Calculated properties

r2SCAN+rVV10 gives tetragonal TiAl(110) on trigonal SrMg2Sb2(0001) (remark: this method failed a lab check: work of separation) a work of separation of 1.36 J/m².
r2SCAN+rVV10 predicts that rhombohedral KYS2(0001) on monoclinic BaO2H2(001) has a work of separation of 0.973 J/m² and a shortest distance across of 2.39 Å.